{"formula": "BaO6Pt2", "sg": "P-31m", "xc": "r2SCAN", "shear modulus [GPa]": 33.9, "E [GPa]": 90.9, "Poisson ratio": 0.34, "mass density [g/cm³]": 7.50, "bulk modulus under hydrostatic loading [GPa]": 89.7, "A^U": 1.0}
{"formula": "As3La2Y", "sg": "P-3m1", "xc": "r²SCAN+rVV10", "shear modulus [GPa]": 47.9, "E [GPa]": 119, "Poisson ratio": 0.24, "mass density [g/cm³]": 5.90, "bulk modulus under hydrostatic loading [GPa]": 75.2, "A^U": 0.71}